Simulation summary

Task: estimate the r2SCAN result for a (100)-oriented surface of ZnCdGe2P4 in No. 82 (top layer 2 P, then CdZnGe2, from the bulk band edges).
Answer: EA 3.96 eV

Task: estimate the HSE06 result for a (0001)-oriented surface of PtZnF6 in No. 148 (top layer half a plane of Zn, then 3 F, from the bulk band edges).
Answer: EA 6.55 eV

Q: What does HSE06 give for a (001)-oriented surface of zavaritskite (BiOF) (top layer F, then Bi, from the bulk band edges)?
A: The EA is 2.90 eV.

Q: What does HSE06 give for the (100) surface of Cr2TeO6 in P42/mnm (ending in 3 O over Cr2Te, from the bulk band edges)?
A: The EA is 5.23 eV.